Computed values

HfIrAl5 (space group P4/mmm) / r²SCAN / electrons per atom (filled shells, Hf 5d): 3.5 / band centre from the Fermi level (filled shells, Hf 5d): -2.94 eV / electrons per atom (filled shells, Ir 5d): 8.3 / band centre from the Fermi level (filled shells, Ir 5d): -4.04 eV / electrons per atom (filled shells, Al 3p): 2.1 / band centre from the Fermi level (filled shells, Al 3p): -4.21 eV
Rb2SbB3O8 (space group P21/c) / r²SCAN / electrons per atom (filled shells, Rb 4p): 6.0 / band centre from the valence band top (filled shells, Rb 4p): -8.44 eV / electrons per atom (filled shells, Sb 5s): 0.7 / band centre from the valence band top (filled shells, Sb 5s): -8.75 eV / electrons per atom (filled shells, Sb 5p): 1.2 / band centre from the valence band top (filled shells, Sb 5p): -5.38 eV
CoNb4S8 (space group P63/mmc) / r²SCAN / electrons per atom (filled shells, Co 3d): 7.6 / band centre from the Fermi level (filled shells, Co 3d): -2.30 eV / electrons per atom (filled shells, Nb 4d): 4.1 / electrons per atom (filled shells, S 3p): 4.4 / band centre from the Fermi level (filled shells, S 3p): -3.64 eV
YbY2RhPd2Pb3 (space group Amm2) / r²SCAN / electrons per atom (filled shells, Yb 5d): 1.9 / band centre from the Fermi level (filled shells, Yb 5d): -3.34 eV / electrons per atom (filled shells, Yb 4f): 13.7 / band centre from the Fermi level (filled shells, Yb 4f): -0.61 eV / electrons per atom (filled shells, Y 4d): 1.9 / band centre from the Fermi level (filled shells, Y 4d): -2.35 eV